crystal  case  functional  remark  result
germanium  substitutional oxygen (O_Ge), at the measured lattice, charge -2, Cs symmetry, local vibrational mode: the 2nd highest of 2  PBEsol  -  ω_harm (64-site cell, 1 k-point) 292 cm^-1
α-molybdenum(IV) telluride  antimony at the tellurium position (Sb_Te)  HSE06  may be too deep; not checked against measurements  acceptor ionization energy (0/−1) 0.20 eV; (0/−1) defect level below the bottom of the conduction band 1.01 eV
clean Cu(100) surface  reaction HfCl4 → HfCl3* + Cl*, 1.01 nm² cell, gas at 10 Pa  transition-state theory on optB88-vdW//r²SCAN+rVV10  r2SCAN+rVV10 missed its lab check on sticking probabilities; the product can fall back, so it assumes a further step that takes 1 s  log₁₀ of the net reaction rate per surface site (s⁻¹) at 150 °C, side reactions ignored -1.9; log₁₀ of the net reaction rate per surface site (s⁻¹) at 250 °C, side reactions ignored -3.7; log₁₀ of the net reaction rate per surface site (s⁻¹) at 350 °C, side reactions ignored -5.0; log₁₀ of the net reaction rate per surface site (s⁻¹) at 450 °C, side reactions ignored -6.0
amorphous MoO3 with 4.1 × 10¹⁴ OH/cm² (model of Mo native oxide)  reaction MoCl5 → MoCl4* + Cl* at a full inhibitor layer of aniline (bound by aniline + OH* → C6H6N* + H2O; 2.7 per nm²), 1.46 nm² cell  HSE06-D3(BJ)//r²SCAN+rVV10  not checked against measurements; one patch of a glass that a learned potential made  energy of the adsorbed products relative to the separated reactants -1.04 eV